DFT results

According to SOGGA, Nb3Mn8Ir (P3m1) has a density of states within about 0.4 eV of the Fermi level of 1.263 states/eV per atom. At the r²SCANh level, the point defect Be_In in tetragonal CdIn2O4 (cadmium indium oxide) (I4_1/amd) (substitution level 1/8) shows a computed widest gap near the Fermi level of 1.588 eV, a computed gap between filled and empty levels of 0.000 eV, a net spin moment of the cell of 1 μB and a largest spin moment on one atom of 0.325 μB. At the r2SCAN meta-GGA level, Ta4NbW3Ir2 (Amm2) shows a mean distance from Nb to its 14 nearest neighbours of 2.970 Å. According to HSE06 hybrid DFT, the (110) cubic Mg-Rh-In compound MgRh2In surface (Fm-3m) (8.9 Å slab) (remark: doubtful: it includes the strain energy of another functional's geometry) has a surface energy of 1.66 J/m2. At the HSE12 level, tetragonal Sc-Zr-Sn compound Sc3ZrSn2 (P-4m2) (remark: doubtful: the average over energy may be far from the value at the Fermi level itself, and can even change the other way) shows a density of states within about 0.4 eV of the Fermi level of 0.484 states/eV per atom. According to r²SCAN-L, monoclinic Nb2ReWSe8 (niobium rhenium tungsten selenide) (Cm) (remark: doubtful: it includes the strain energy of another functional's geometry) has an energy of mixing from NbReSe4 and NbWSe4 in the Pm structure of -3.673 meV/atom. At the DFT (PBEsol) level, the (11-20) trigonal Mn6CN2 surface (P-31m) (7.1 Å slab) shows a net magnetic moment of 1.43 μB/atom. According to LMBJ, the point defect Te_Sb (site 1 of 2) in orthorhombic B5P2AsSb2 (Imm2) (substitution level 1/10) has a computed widest gap near the Fermi level of 1.114 eV and a computed gap between filled and empty levels of 0.000 eV. At the PBEsol+DMFT level, the point defect Zn_In in cubic Zr-Pd-In compound Zr6PdIn (Pm-3) (substitution level 1/4) shows a largest lasting moment of a d shell in the paramagnet of 0.016 μB and a largest instantaneous moment of a d shell of 0.831 μB. At the rVV10 level, the (110) tetragonal V-W-Rh compound V2WRh surface (P4/mmm) (8.6 Å slab) shows a work function of 4.92 eV. According to r2SCAN meta-GGA, the point defect V_Nb⁰ in tetragonal Nb-In compound Nb2In (I4/mmm) (calculated in a cell of 27 atoms) has a density of states within about 0.4 eV of the Fermi level of 0.826 states/eV per atom. According to TM, the (110) face of orthorhombic CaPtH4 (calcium platinum hydride) (Immm) (12.0 Å slab) has a computed smallest direct gap of 2.239 eV. According to DFT (PBEsol), the point defect Zn_Ga in monoclinic Fe-Ga compound Fe5Ga (C2/m) (substitution level 1/4) has a density of states within about 0.4 eV of the Fermi level of 0.875 states/eV per atom, a spin polarisation near the Fermi level of -13.21 %, a net spin moment of the cell of 42.91 μB and a largest spin moment on one atom of 2.305 μB. According to r2SCAN meta-GGA, Sn substituting for Si (site 2 of 7) in Ge7Si7C2 (P1) (1 in 14) has a lattice constant a of 3.778 Å, a lattice constant b of 6.501 Å, a lattice constant c of 12.42 Å, a mean distance from the doped site to its nearest neighbour of 2.227 Å and a change in volume per atom of 2.193 %. According to MACE-MPA-0 (machine-learned potential), the (100) orthorhombic Mg3S2Se surface (Immm) (5.6 Å slab) has a surface energy of 0.84 J/m2. According to HSE06 hybrid DFT, Ni substituting for Si in CdI2-type SiS2 (P-3m1) (1 in 9) (remark: doubtful: it includes the strain energy of another functional's geometry) has a substitution energy of 0.73 eV. According to PET-MAD-S 1.6 (machine-learned potential), the point defect Hf_Ga in tetragonal Ga2Te5 (gallium telluride) (I4/m) (substitution level 1/8) has a substitution energy of -0.42 eV. At the r2SCAN meta-GGA level, Pt substituting for Ni (site 1 of 4) in Ti4Ni4Ge3Si5 (Pm) (1 in 8) shows a density of states within about 0.4 eV of the Fermi level of 0.603 states/eV per atom. According to HSE06 hybrid DFT, the (100) monoclinic Sr-Ca-Zn compound Sr2CaZn9 surface (C2/m) (13.5 Å slab) has a computed band gap of 0.00 eV. According to AM05, BaGa2B2O7 (R32) (remark: doubtful: it includes the strain energy of another functional's geometry) has a formation energy of -2.39 eV/atom. According to HSE06 hybrid DFT, the point defect P_N (site 6 of 6) in monoclinic Sc2In3GaN6 (scandium indium gallium nitride) (Cm) (substitution level 1/24) (remark: doubtful: it includes the strain energy of another functional's geometry) has a substitution energy of 2.91 eV. According to HSE06+D3, the point defect Ge_N in monoclinic C2NH8Br (P2_1/m) (substitution level 1/4) has a computed widest gap near the Fermi level of 4.100 eV, a computed gap between filled and empty levels of 0.579 eV, a net spin moment of the cell of 1 μB and a largest spin moment on one atom of 0.222 μB. At the r2SCAN meta-GGA level, the (11-20) trigonal La-Au-Zn-Al compound LaAu2ZnAl2 surface (P-3m1) (4.4 Å slab) shows a density of states within about 0.2 eV of the Fermi level of 0.642 states/eV per atom. According to r2SCAN meta-GGA, Se substituting for O in ferroelectric LiTaO3 (R3c) (1 in 24) (remark: doubtful: the cell isn't fully relaxed) has a substitution energy of 5.82 eV. According to r2SCAN meta-GGA, Mg2Zr2PdAuIn2 (P-4m2) has a density of 8.027 g/cm³, a mean distance to the nearest neighbour of 2.942 Å, a mean distance from Pd to its 8 nearest neighbours of 2.936 Å and a mean distance from Au to its 8 nearest neighbours of 2.963 Å. According to DFT (PBEsol), the (010) monoclinic Pd-Au compound Pd5Au surface (C2/m) (16.6 Å slab) (remark: doubtful) has a density of states within about 0.2 eV of the Fermi level of 1.941 states/eV per atom. At the HSE06 hybrid DFT level, CdBe2Se2S (Cc) shows a formation energy of -0.87 eV/atom. At the rev-vdW-DF2 level, the point defect V_Pt⁰ (site 2 of 4) in trigonal Pt4S6SeTe (P3m1) (calculated in a cell of 36 atoms) shows a density of states within about 0.4 eV of the Fermi level of 0.321 states/eV per atom. According to DFT-LDA, the point defect Mo_W in orthorhombic Zr3WN6 (zirconium tungsten nitride) (Cmc2_1) (substitution level 1/4) (remark: doubtful: it includes the strain energy of another functional's geometry) has a substitution energy of 0.27 eV. At the DFT (PBEsol) level, tetragonal Mn2CrGeN (I4/mcm) (remark: doubtful; without LO-TO splitting) shows a highest zone-center phonon frequency of 678 cm-1. At the DFT (PBEsol) level, S substituting for O (site 1 of 2) in Ba2CaRuO6 (I4/m) (8.33% S) (remark: not the ground state) shows a density of states within about 0.4 eV of the Fermi level of 0.413 states/eV per atom, a spin polarisation near the Fermi level of 55.27 %, a net spin moment of the cell of 3.917 μB and a largest spin moment on one atom of 1.026 μB. According to r2SCAN meta-GGA, the (101) surface of Cs2RuO2Cl4 (I4/mmm) (11.6 Å film) has an electron affinity of 4.65 eV.